Calculated properties

* La2SeF2Cl2 (space group R-3m): HSE06+D3(BJ) theoretical largest energy gap near the Fermi level 3.677 eV, theoretical E_LUMO − E_HOMO 3.677 eV
* TaTi2Sn2Se10 (space group P3m1, #156): r²SCAN+D3(BJ) DOS near EF (about ±0.4 eV) 0.293 states/eV per atom